Crystal; Symmetry; Functional; Result
Fe2GaN3; Imm2, #44; PBE; "a-axis lattice constant 3.108 Å; unit-cell edge length b 9.443 Å; cell parameter along the c axis 4.227 Å; crystal density 5.982 g cm⁻³; average distance from each atom to its closest neighbor 1.861 Å; shortest N–neighbor distance in the first coordination shell 1.836 Å"
ZrSi3C2Ge2; P3m1; LDA; ΔE_f 0.07 eV per atom